Calculations on rock-salt SnP (Fm-3m) (-4.5% uniaxial strain along [001]) with vdW-DF2 yield a volume of 25 Å³/atom.
With DFT-LDA, we obtain for ordered CoTiSi0.5Ge0.5 (P-6m2, hexagonal) (same cell size and shape as Co2Ni2SiGe) a magnetic moment of 0.0 μB/atom.